DFT results

binary-encounter-Bethe (BEB) theory on Hartree-Fock orbitals with an ωB97M-V threshold run on gaseous Pt(C2H4)(CO)3, name: tricarbonyl(ethylene)platinum (remark: not checked against measurements; Hartree-Fock's electronic state may differ from DFT's) finished: total electron-impact ionization cross section at 10 eV = 0.293 Å², total electron-impact ionization cross section at 12 eV = 1.03 Å², total electron-impact ionization cross section at 15 eV = 2.42 Å², total electron-impact ionization cross section at 20 eV = 5.34 Å², total electron-impact ionization cross section at 30 eV = 11.1 Å², total electron-impact ionization cross section at 50 eV = 16.4 Å²
scalar-relativistic MP2 run on an isolated pair of neutral Pd and Tl atoms, lowest electronic state found, relative to the separate atoms (remark: not checked against measurements) finished: interaction energy (0.9 Å apart) = 486.9 eV, interaction energy (1 Å apart) = 309.8 eV
LAK + Boltzmann transport with a constant mean free path run on Zr5Pd9P7 [Amm2, no. 38], relaxed using the r2SCAN functional, a the shortest axis and b the longest (remark: not checked against measurements) finished: transverse orbital magnetoresistance Δρ/ρ (averaged over three axes, with field times mean free path at 100 T nm) = 3.0 %, transverse orbital magnetoresistance Δρ/ρ (averaged over three axes, with field times mean free path at 1000 T nm) = 66 %, longitudinal orbital magnetoresistance Δρ/ρ (averaged over three axes, with field times mean free path at 100 T nm) = 1.4 %, longitudinal orbital magnetoresistance Δρ/ρ (averaged over three axes, with field times mean free path at 1000 T nm) = 22 %
HSE06 on r2SCAN geometries run on amorphous InGaZnO4 (cooled at 3 K/ps), O atom (neighbours Ga at 1.96 Å (which has 5 O), In at 2.16 Å (5 O), In at 2.19 Å (6 O), In at 2.21 Å (4 O); 2.52 Å from the defect) at an O vacancy holding one H (charge +1; as H on metal; the missing O was bonded to 3 Ga; nearest metals Ga at 1.6 Å, Ga at 2.1 Å, Ga at 2.7 Å, Ga at 2.8 Å and In at 3.3 Å) (remark: such values missed their lab check; a learned potential made the glass; includes a lasting rearrangement of the glass; the sign means little, as η is near 1) finished: quadrupole coupling C_Q of ¹⁷O = -1.90 MHz, field-gradient asymmetry η = 0.94
HSE06 ΔSCF on r2SCAN+rVV10 geometries run on hydroxyl-covered (0001) face of alpha-Al2O3 bearing 15.3 bridged OH groups per square nanometre, surface O atom (bonded to H and 2 Al, and to B of the adsorbate; donating 2 H bonds to O; 0.2 Å above the adsorbate-free surface's top heavy atom) beside intact adsorbed BF3, adsorption density 0.73 nm⁻² (remark: its lab check passed, but had no case like this) finished: core-level O 1s binding energy (from the vacuum level of the adsorbate-free surface, calibrated to one measured line) = 537.19 eV, core-level O 1s binding-energy shift (relative to the substrate's own line) = 3.03 eV
harmonic transition-state theory on r2SCAN+rVV10//rev-vdW-DF2 run on removal of the (CH3)3CN ligand from adsorbed W((CH3)3CN) on W(110) to form W* + (CH3)3CN* (remark: the same calculation in rev-vdW-DF2 missed its lab check on barriers; a bond is so stretched that an adsorbate may be little more than its pieces; a ligand is bound by another atom than usual; the saddle has no imaginary mode on a rigid slab; the path may not begin at the reactant's pose) finished: log10 of the forward rate constant in s⁻¹ (200 °C) = 3.9, log10 of the forward rate constant in s⁻¹ (300 °C) = 5.4, log10 of the forward rate constant in s⁻¹ (400 °C) = 6.4
transition-state theory on r2SCAN+rVV10 run on clean Mo(110), Mo(CO)6 adsorbed on a full inhibitor layer of trimethylamine (bound by NMe3 → C3H8N* + ½ H2; 3.3 per nm²), surface cell area 1.54 nm², p = 10 Pa (remark: not checked against measurements; it binds more strongly between the inhibitors; with estimated vibrations) finished: log10 of the equilibrium fractional coverage by the intact molecule, ignoring reactions (250 °C) = -8.5
HISS run on H at an interstitial site in amorphous In-Ga oxide (In:Ga = 3:1 at. ratio), simulation cell of 180 atoms, sample ID 8, Fermi level at the conduction band bottom, energies vs. ½H2 (remark: a learned potential made the glass; not checked against measurements) finished: formation energy at the most stable site (charge +1) = -1.32 eV, formation energy at the most stable site (charge -1, counting only the hydride at -1) = 0.89 eV
RPBE//rev-vdW-DF2 run on atomic O on O-precovered Rh(111) (7.9 O/nm²), lateral cell area: 1.01 nm² (remark: the same calculation in rev-vdW-DF2 missed its lab check on clean surfaces) finished: formation energy (against H2O(g) and H2(g)) = 1.80 eV, change in adsorption energy from the clean surface (positive if weaker) = 1.19 eV
rev-vdW-DF2 run on AlN(10-10) fully covered with Al–NH2 and N–H groups (one adsorbate per top-layer Al or N), band of the symmetric N-H stretch of weakly hydrogen-bonded NH2 bonded to Al (one mode per cell) at the reacting site after the step N-H* + Hf(NMe2)4 → N-Hf(NMe2)3* + HNMe2, A_cell = 0.9 nm² (remark: the product may have lower forms) finished: harmonic wavenumber = 3379 cm-1
r2SCAN run on monoclinic HfO2 [P21/c], interstitial H, net spin 0 μB at charge +1 and 1 μB at charge 0, in a metastable form at charge 0 (remark: one charge is never the lowest (negative U); one charge would lose its carrier to a band; such energies were too low in their lab check) finished: vertical photoionization energy (electron release from charge 0) = 0.76 eV
detailed balance with unit sticking on r2SCAN+rVV10//rev-vdW-DF2 run on chd adsorbed on Si-terminated tetragonal MoSi2(112), chd: 1,3-cyclohexadiene (remark: the same calculation in rev-vdW-DF2 missed its lab check on binding energies) finished: log10 of the desorption rate constant in s⁻¹ (200 °C) = -3.6, log10 of the desorption rate constant in s⁻¹ (300 °C) = 0.2, log10 of the desorption rate constant in s⁻¹ (400 °C) = 2.9